DFT results

When a FeNiPdPt(100) slab (space group I-4m2) (3.8 Å thick layer) is calculated with PBEsol, the vacuum work function is 5.03 eV.
When an AlBaInPd$_2$(100) slab (space group P4/nmm) (4.6 Å thick layer) is calculated with r2SCAN, the E$_{surf}$ is 0.74 J/m2.
We ran PBEsol on the (010) surface of Cd5S2Se2Te (space group Cm) (8.6 Å film) and found that its E$_{vac}$ − E$_{CBM}$ is 4.23 eV.
When palladium-site lithium (Li_Pd) in SrRhPdP2 (space group I-4m2) (site fraction 1/5) is calculated with HSE06, the density of electronic states g(E) within roughly 0.4 eV on either side of the Fermi level is 0.430 states/eV per atom.
We ran HSE06 on the (100) surface of ScPd7Ge2 (space group I4/mmm) (4.0 Å film) and found that its calculated VBM–CBM gap is 0.00 eV.
When $\mathrm{S_{O}}$ in ordered Cd$_{0.25}$Zn$_{0.75}$O (space group P-43m) (1 out of 16) is calculated with r2SCAN, the a-axis length is 4.737 Å, the mean dopant–neighbour distance over the 4 closest atoms is 2.318 Å and the atomic volume change ΔΩ/Ω$_0$ is 2.945 %.
When $\mathrm{Sr_{Sc}}$ in Cu$_2$InO$_4$Sc (space group C2/m) (1 out of 4) is calculated with HISS, the calculated maximum gap around the Fermi energy is 1.806 eV, the calculated electronic gap between occupied and empty levels is 0.998 eV, the total spin moment per cell is 1 Bohr magnetons and the largest local magnetic moment (spin contribution) is 0.465 Bohr magnetons.
We ran r2SCAN on the (11-20) surface of AuAg (space group P-6m2) (4.3 Å film) and found that its E$_{surf}$ is 1.05 J/m2.